r²SCAN+rVV10 gives rutile TiO2 with 2 Sc for Ti and 1 W for Ti in 8 formula units (lowest arrangement found, stress-free, space group Imm2, the ideal rutile cell's axes a ≤ b) (remark: not checked against measurements) a lattice constant a of 4.648 Å, a lattice constant b of 4.648 Å, a lattice constant c of 3.025 Å, a volume per formula unit of 32.67 Å³ and a largest deviation of a cell angle from 90° of 1.1 degrees.
LDA + Landauer transport predicts that Co impurity at the fcc Cu Σ9 (221)[1-10] symmetric tilt GB (replacing Cu, 1.3 solute atoms per nm²) (remark: the same calculation in r2SCAN missed its lab check on pure metals' clean boundaries; the solute hardly binds there; the solute's site lies off the boundary plane; what a magnetic solute adds depends strongly on the functional; may not be converged) has a specific resistance added to the clean boundary's of 0.111 fΩ m², a specific resistance of 0.352 fΩ m², a mean electron reflection probability of 28.7 % and a Landauer conductance per area of 0.8138 ×10¹⁵ S/m².
r²SCAN+rVV10 gives H2 adsorbed on Si0.5Ge0.5(100)-(2×1), with one H on each dimer atom (coverage 0.82 per nm², intact) (remark: not checked against measurements; has an imaginary mode, so may not be a minimum; one random arrangement of the alloy) an adsorption energy (negative if bound) of -0.05 eV.
harmonic transition-state theory on RPBE//rev-vdW-DF2 gives cyclo[C(CH2CH3)(SiI2)CHCHCHCH]* → cyclo[C(CH2CH3)(SiI)CHCHCHCH]* + I* on Ni/Si-terminated NiSi(111) a log10 of the forward rate constant in s⁻¹ (200 °C) of 13.0, a log10 of the forward rate constant in s⁻¹ (300 °C) of 13.1, a log10 of the forward rate constant in s⁻¹ (400 °C) of 13.1 and a log10 of the backward rate constant in s⁻¹ (300 °C, per site at unit coverages) of 7.2.
collision-limit rate theory on PW6B95-D3(BJ)//ωB97X-D3(BJ) predicts that gas-phase ligand exchange between TaF5 and TiCl4 to form TaClF4 and TiCl3F (remark: not checked against measurements; no saddle was found, and the real rate may be far lower) has a log10 of an upper bound on the rate constant in cm³ molecule⁻¹ s⁻¹ (100 °C, high-pressure limit) of -10.0, a log10 of an upper bound on the rate constant in cm³ molecule⁻¹ s⁻¹ (200 °C, high-pressure limit) of -9.8, a log10 of an upper bound on the rate constant in cm³ molecule⁻¹ s⁻¹ (300 °C, high-pressure limit) of -9.7 and a log10 of an upper bound on the rate constant in cm³ molecule⁻¹ s⁻¹ (400 °C, high-pressure limit) of -9.7.
RPBE ΔSCF on r²SCAN+rVV10 geometries predicts that a surface O atom (bonded to 3 Mo, and to Mo of the adsorbate; 0.1 Å above the adsorbate-free surface's top heavy atom; one of 2 alike) beside reacted MoCl5 (split into Cl4Mo (on Mo and O) and Cl (on Mo)) on Mo(110), with half a layer of O in threefold hollows (2×1) (coverage 0.89 per nm²) (remark: its lab check passed, but had no case like this; other products may be lower) has a core-level O 1s binding energy (from the Fermi level, calibrated to one measured line) of 530.67 eV.
harmonic transition-state theory on rev-vdW-DF2 gives the elementary step SiCl3N(CH3)2* + * → N(CH3)2* + SiCl3* on Si-terminated Mo5Si3(110) (remark: this method missed its lab check on barriers; only an estimate, as no saddle converged; further bonds break past the saddle) a log10 of the forward rate constant in s⁻¹ (200 °C) of 5.5, a log10 of the forward rate constant in s⁻¹ (300 °C) of 6.5, a log10 of the forward rate constant in s⁻¹ (400 °C) of 7.2, a log10 of the backward rate constant in s⁻¹ (300 °C, per site at unit coverages) of -4.2 and a log10 of the reaction probability per collision from the gas (300 °C) of -6.3.
rev-vdW-DF2 predicts that CHNHC* → CHNC* + H* on Ir(111) (remark: this method missed its lab check) has an activation barrier from the adsorbed reactant of 1.38 eV.